DFT results

baddeleyite-type hafnium oxide, O vacancy neighboring a Sc-on-Hf substitution, charge +2, spin 1/2, on the O site with 3 Hf at a mean 2.08 Å, about C1 symmetry, nucleus: Hf with 7 O at 2.03 to 2.23 Å, 2.19 Å from the atom with the most spin / PBEsol on HSE06 geometries (remark: the isotropic part lacks core polarization) / Hf-177 isotropic HFCC -9.16 MHz / ¹⁷⁷Hf dipolar HFC A_dip (A∥ = A_iso + 2A_dip) -0.12 MHz